DFT results

Formula  Space group  Case  Functional  Remark  Result  experimental value
LiPt2  Fd-3m  -  DFT-r2SCAN  doubtful  density of states within about 0.2 eV of the Fermi level 0.376 states/eV per atom  -
AuAg2  I4/mmm  on the lattice of AuCu2  DFT-PBE  -  density of states within about 0.2 eV of the Fermi level 0.225 states/eV per atom; mean Fermi velocity 13.73 10⁵ m/s  -
hexagonal PbGaTi6  P-6m2  -  DFT-r2SCAN  doubtful  density of states within about 0.2 eV of the Fermi level 0.719 states/eV per atom  -
tetragonal NbFePb2O6  P4/mmm  -  DFT-PBEsol  -  density of states within about 0.2 eV of the Fermi level 0.290 states/eV per atom; spin polarisation near the Fermi level -39.58 %; largest spin moment on one atom 3.147 μB  PbFe0.5Nb0.5O3 (alloy, rhombohedral perovskite, R3): ordered moment = 0.8 μB (polycrystal, for Fe, 77 K, neutron diffraction)
monoclinic PtTiZr2Si4  Pm  -  SCAN  -  density of states within about 0.2 eV of the Fermi level 0.376 states/eV per atom  -
monoclinic CuAl2  C2/m  under biaxial strain of -0.5% in the (001) plane  DFT-r2SCAN  -  density of states within about 0.2 eV of the Fermi level 0.268 states/eV per atom; energy relative to the unstrained cell 0.433 meV/atom; mean in-plane stress, positive in tension -0.846 GPa  -
rock-salt HfC  Fm-3m  -1% uniaxial strain along [001]  DFT-PBEsol  -  density of states within about 0.2 eV of the Fermi level 0.143 states/eV per atom; energy relative to the unstrained cell 2.160 meV/atom; uniaxial stress, positive in tension -5.665 GPa  -
trigonal SnZrHfSe6  P3m1  at the lattice parameters of HfZrSnS6  PBE+D3(BJ)  -  density of states within about 0.2 eV of the Fermi level 0.137 states/eV per atom  -